r2SCAN+rVV10//rev-vdW-DF2 run on the reaction CH3CH2OH* → CH2CH2OH* + H* on Mo(110) (remark: the same calculation in rev-vdW-DF2 missed its lab check) finished: forward activation barrier from the adsorbed reactant = 0.64 eV, TS energy vs. gas-phase reactant = -0.44 eV
r2SCAN+rVV10 run on amorphous TiO2 film surface with an areal OH density of 4.1/nm², reaction C3H9Si* + H2O → C3H10OSi + H* at a full inhibitor layer of (dimethylamino)trimethylsilane (bound by SiMe3(NMe2) + H* → SiC3H9* + C2H7N; 3.4 per nm²), 1.46 nm² surface unit cell (remark: one patch of a glass that a learned potential made) finished: Bader partial charge on the reacting Si atom in the transition-state structure = 3.03 e, Bader partial charge on the reacting H atom in the transition-state structure = 0.64 e
harmonic transition-state theory on r2SCAN+rVV10//rev-vdW-DF2 run on reaction Ru(EtCp)* → Ru* + (EtCp)* on Ru(10-11) (remark: the same calculation in rev-vdW-DF2 missed its lab check on barriers; an earlier saddle may be higher; only an estimate, as no saddle converged) finished: log₁₀ of the forward rate constant kf (s⁻¹) at 200 °C = 0.2, log₁₀ of the forward rate constant kf (s⁻¹) at 300 °C = 2.4, log₁₀ of the forward rate constant kf (s⁻¹) at 400 °C = 3.9, 300 °C reverse rate constant per site at unit coverages, log10(k/s⁻¹) = 1.1
CCSD(T)//ωB97X-D3(BJ) run on gas-phase dissociative electron attachment e⁻ + NHMe → NMe + H⁻, parent molecule: methylaminyl radical (remark: not checked against measurements) finished: thermodynamic threshold (T = 0 K) = 2.86 eV
r2SCAN + Boltzmann transport with a constant mean free path run on hexagonal copper(II) sulfide, at the r2SCAN equilibrium geometry (remark: this method missed its lab check; so anisotropic that a polycrystal's value can lie far from the mean) finished: weak-field ordinary Hall coefficient at 295 K with the magnetic field along the a axis = 3.91 ×10⁻¹⁰ m³/C, ordinary Hall coefficient R0 in the low-field limit (T = 295 K, H ∥ c, negative for electrons) = 6.53 ×10⁻¹⁰ m³/C, ordinary Hall coefficient R0 in the weak-field limit at 295 K, averaged over directions (negative for electron-like carriers) = 4.78 ×10⁻¹⁰ m³/C
transition-state theory on r2SCAN+rVV10 run on amorphous Al2O3 film surface with an areal OH density of 7.2/nm², reaction O-H* + MoCl5 → O-MoCl4* + HCl at a full inhibitor layer of (dimethylamino)trimethylsilane (bound by SiMe3(NMe2) + H* → SiC3H9* + C2H7N; 2.7 per nm²), less one molecule per cell,, cell footprint 1.11 nm², gas pressure set to 10 Pa (remark: not checked against measurements; one patch of a glass that a learned potential made; the slab has a lower form; with estimated vibrations) finished: kB T² d ln k/dT for the reaction from the adsorbed state at 400 °C = 0.15 eV, log10(A / s⁻¹) for the reaction from the adsorbed state at 400 °C = 13.2, log10 of the first-order rate constant for reaction of the adsorbed species, in s⁻¹, at 400 °C = 12.1, base-10 logarithm of the reverse rate coefficient in s⁻¹ at 400 °C = 11.5, log10 of the fraction of impinging molecules that react at 400 °C = 0.0
ωB97M-V//ωB97X-D3(BJ) run on gaseous SiHF2Br, name: bromodifluorosilane finished: vertical IP = 11.63 eV, adiabatic ionization energy = 11.09 eV
transition-state theory on HSE06-D3(BJ)//r2SCAN+rVV10 run on amorphous SiO2 film surface with an areal OH density of 4.1/nm², reaction O-H* + MoCl5 → O-MoCl4* + HCl at a full inhibitor layer of butanoic acid (bound by nPrCOOH + OH* → C4H7O2* + H2O; 3.4 per nm²), cell footprint 1.45 nm², gas pressure set to 10 Pa (remark: not checked against measurements; an unconfirmed saddle; one patch of a glass that a learned potential made; the slab has a lower form; with estimated vibrations) finished: log10 of the first-order rate constant for reaction of the adsorbed species, in s⁻¹, at 400 °C = -9.1
r2SCAN+rVV10 run on (-111)-oriented monoclinic HfO2 after surface hydroxylation (2.3 × 10¹⁴ terminal and 2.3 × 10¹⁴ bridging OH groups/cm²), surface O atom (bonded to Hf, and to Hf of the adsorbate; accepting an H bond from O; level with the adsorbate-free surface's top heavy atom) beside the adsorbed product of the step O-Hf(OMe)3* + H2O → O-Hf(OH)(OMe)2* + MeOH (earlier: Hf(OMe)4 monomer binds at O-H and loses OMe as MeOH), areal coverage of 0.76 per square nanometer (remark: the product may have lower forms) finished: length of the O–Hf bond = 2.05 Å, length of the O-Hf bond to the adsorbed species = 1.92 Å, accepted H-bond length (H···acceptor, O donor) = 1.98 Å
HISS run on F on O's site in amorphous In-Ga-Zn oxide (In:Ga:Zn = 4:2:3), at an O site originally bonded to Zn at 1.92 Å, Zn at 1.99 Å, Zn at 2.00 Å, In at 2.17 Å, Fermi level at the conduction band minimum, against ½F2 and ½O2 (remark: a learned potential made the glass; not checked against measurements; one site in one model; includes a lasting rearrangement of the glass) finished: formation energy at charge -1 = 0.12 eV
ωB97M(2)//PBE0-D3(BJ) run on gas-phase reaction LiCp + H2O → Li(OH) + CpH (remark: not checked against measurements) finished: ΔH(298 K) of reaction = 84.5 kJ/mol
CCSD(T)//ωB97X-D3(BJ) run on gas-phase dissociative ionization e⁻ + InMe(NH2) → InMe⁺ + NH2 + 2 e⁻ (remark: not checked against measurements) finished: thermodynamic threshold (T = 0 K) = 9.01 eV
r2SCAN on r2SCAN+rVV10 geometries run on gaseous (cyclopentadienyl)trimethoxotitanium (TiCp(OMe)3), O atom (bonded to C and Ti; one of 3 alike), free molecule finished: Q_Bader of O (ground state) = -1.16 e, final-state Bader charge of O, including the core-hole charge = -0.69 e, initial-state ΔBE(O 1s) range across like atoms (max − min) = 0.21 eV
HSE06 (relaxed in HSE06) run on H interstitial in an amorphous Ga-Zn mixed oxide (Ga:Zn = 5:1 by moles of metal), 174-atom supercell, sample 4, EF at the CBM, referenced to ½H2 (remark: a learned potential made the glass; the activation energy is too high, to judge by measurements) finished: E_f + Em (lowest formation energy, long-range migration barrier), q = +1 = 1.23 eV
LAK on r2SCAN geometries run on a-InGaO (In:Ga = 1:5), H atom (of a hydroxyl; nearest O at 0.965 and 2.31 Å; its O has Ga at 1.94 Å (which has 5 O), In at 2.18 Å (5 O)) at interstitial H (charge -1; as a hydroxyl; nearest metals Ga at 2.4 Å, Ga at 2.7 Å, In at 2.7 Å, Ga at 2.9 Å and Ga at 3.6 Å) (remark: such values missed their lab check, which had only other elements; a learned potential made the glass; metals trap two of the electrons, and in HSE06 such forms are almost never as stable as charge +1; includes a lasting rearrangement of the glass) finished: ²H quadrupolar coupling constant (C_Q) = 0.304 MHz, η (EFG) = 0.06
PBEsol ΔSCF on r2SCAN+rVV10 geometries run on amorphous Si3N4 with 4.3 NH2 and 4.3 NH per nm², surface Si atom (bonded to 3 N, and to F of the adsorbate; 1.8 Å below the adsorbate-free surface's top heavy atom) beside reacted hexafluorobutadiene (split into C4F5 (on N) and F (on Si)), coverage 0.86 per nm² (remark: its lab check passed, but had no case like this; one small patch, and a learned potential made the glass; the surface is metastable, as it has a lower form; other products may be lower) finished: Si 2p3/2 XPS binding energy referred to the vacuum level of the surface before adsorption and calibrated to a single measured peak = 105.68 eV, Si 2p3/2 core-level shift with respect to the substrate line = 0.57 eV
r2SCAN + transition-state theory run on H interstitial in an amorphous In-Ga mixed oxide (In:Ga = 2:1 by moles of metal), model 8 (180 atoms/cell) (remark: a learned potential made the glass; the activation energy is too high, to judge by measurements) finished: Ea from an Arrhenius fit of the defect diffusivity over 100–400 °C, charge state +1 = 1.33 eV, log10 D0 (cm²/s), q = +1, 100–400 °C = -1.4
B2GP-PLYP-D3(BJ)//ωB97X-D3(BJ) run on gas-phase ion-pair formation e⁻ + Et2S2 → CH3CH2SSCH2⁺ (rearranged) + CH3⁻ + e⁻, parent molecule: diethyl disulfide (remark: not checked against measurements) finished: thermodynamic threshold (T = 0 K) = 10.20 eV
r²SCAN run on low-density a-InGaZnO4 (ρ = 5.24 g/cm³), Ga atom (neighbours O at 1.81, 1.83 and 1.85 Å; H at 1.64 Å; nearest metal Zn at 2.74 Å; 1.64 Å from the defect) at an O vacancy holding one H (charge -1; as H on metal; the missing O was bonded to 2 Ga and 1 Zn; nearest metals Ga at 1.8 Å, Ga at 1.9 Å, Zn at 2.4 Å, Zn at 3.1 Å and Zn at 3.3 Å) (remark: not checked against measurements; a learned potential made the glass; metals trap two of the electrons, and in HSE06 such forms are almost never as stable as charge +1; without the cell's charged background, about 0.2 eV higher per unit of positive charge; with the core hole its sign may differ) finished: initial-state ΔBE(Ga 1s) vs. the Ga mean in the defect-free film = 0.36 eV, change in the atom's initial-state Ga 1s binding energy on introducing the defect = 0.69 eV
HSE run on silicon (Si), P interstitial (P_i) (remark: a lower state may be missing; this method missed its lab check) finished: maximum stable charge state = 1 e, minimum stable charge state = -1 e
B2GP-PLYP-D3(BJ)//ωB97X-D3(BJ) run on gas-phase ion-pair formation e⁻ + Mo(CO)2(PH3) → Mo(CO)(PH3)⁻ (rearranged) + CO⁺ + e⁻ (remark: not checked against measurements) finished: thermodynamic threshold (T = 0 K) = 14.59 eV
r²SCAN run on Ti2CN in I41/amd, substitutional Cu impurity at the Ti site (CuTi), ordered alloy finished: q_Bader(Cu) = 0.68 e, local magnetic moment on Cu = 0.0 μ_B, trace of the relaxation volume tensor = 1.0 Å^3, shortest copper-carbon distance = 1.96 Å, shortest copper-nitrogen distance = 2.27 Å
RPBE//r2SCAN+rVV10 run on Pt(111), with a quarter layer of O in fcc hollows (2×2), reaction RuCp2 → Ru(C5H5)* + C5H5* (dissociative adsorption), surface cell area 1.07 nm² (remark: r2SCAN+rVV10 missed its lab check on barriers; a lower path may exist; its electronic state is in doubt) finished: activation barrier relative to the adsorbed state = 1.42 eV, ETS relative to separated reactants = 1.71 eV, activation energy of the reverse reaction = 0.17 eV, overall energy barrier (largest rise from any state to a later one) = 1.88 eV
transition-state theory on r2SCAN-D4//PBE0-D3(BJ) run on gas-phase reaction Ta(iPr)F4 → TaHF4 + propene (remark: not checked against measurements; the saddle lies below the separated products) finished: log10 of the high-pressure-limit rate constant in s⁻¹ at 200 °C = -2.6, log10 of the high-pressure-limit rate constant in s⁻¹ at 300 °C = 0.0, log10 of the high-pressure-limit rate constant in s⁻¹ at 400 °C = 1.9
binary-encounter-Bethe (BEB) theory on Hartree-Fock orbitals with an ωB97M-V threshold run on gaseous isoprene, name: 2-methyl-1,3-butadiene (remark: not checked against measurements) finished: electron energy E_max at peak ionization cross section = 74 eV
ωB97M-V/SMD//B3LYP-D4 run on first intermediate in the cleavage of the Si–Sn bond of the SiGeSn cluster model SiH3-SnH3 by HF2⁻ in water, 3 further explicit waters, etchant at 1 mol/L, associative path; at this point: adduct finished: WBI of the Si–Sn bond to the leaving group = 0.44, IAO charge on the central Si atom = 0.88 e, IAO-derived partial atomic charge on the Sn being displaced = -0.03 e, WBI of the newly formed Si–F bond = 0.46
DD-PBE0 on HSE06 geometries run on gallium nitride (GaN), substitutional Ge impurity at the N site (GeN), charge +2, spin 3/2, about C3v symmetry, nucleus: Ga with 3 N at 1.90 Å and 1 Ge at 2.41 Å, 2.41 Å from the atom with the most spin finished: ⁶⁹Ga quadrupole coupling constant = 57.1 MHz, Voronoi spin population of the atom = 0.110 electrons
scalar-relativistic r2SCAN run on isolated He⁰–Fe⁰ atom pair, lowest-energy electronic solution found, vs. two non-interacting atoms (remark: not checked against measurements) finished: energy relative to the separated atoms at R = 0.25 Å = 754.6 eV, energy relative to the separated atoms at R = 0.3 Å = 492.2 eV, energy relative to the separated atoms at R = 0.35 Å = 331.6 eV, energy relative to the separated atoms at R = 0.4 Å = 230.4 eV, energy relative to the separated atoms at R = 0.45 Å = 164.8 eV, energy relative to the separated atoms at R = 0.5 Å = 121.0 eV
r2SCAN+rVV10 with HSE06 band edges run on AlSb in F-43m, B on Sb's site, with the pure elements as reservoirs (remark: not checked against measurements) finished: defect formation enthalpy with the Fermi energy at midgap = 2.10 eV, most stable charge state with the Fermi level at midgap = -2 e
PBE0-D3(BJ)//ωB97X-D3(BJ) run on gas-phase ion-pair formation e⁻ + ZrEtCl → ZrCl⁺ + C2H5⁻ + e⁻ (remark: not checked against measurements; a ground state's spin is unsure) finished: thermodynamic threshold (T = 0 K) = 9.91 eV
r2SCAN+rVV10 run on H-terminated 4H-SiC(0001) (one H per surface Si atom), band of the bend of SiH bonded to three C (10 modes per cell) at the reacting site before the step Si-H* + HfCl4 → Si-HfCl3* + HCl, 1.0 nm² supercell finished: intensity-weighted harmonic frequency ΣI_iω_i/ΣI_i = 782 cm-1, harmonic wavenumber after deuteration (H → D) = 580 cm-1
r2SCAN+rVV10//rev-vdW-DF2 run on SiH2Cl(ads) on Si-terminated t-MoSi2(112) with preadsorbed Si (16.9 nm⁻²), 1.24 nm² surface supercell (remark: the same calculation in rev-vdW-DF2 missed its lab check on clean surfaces; the surface itself rearranges; the layer rearranges into a lower form than its reference; the layer has a lower arrangement that the search missed) finished: ΔE_form with SiH4, HCl and H2 gases as the energy reference = -1.82 eV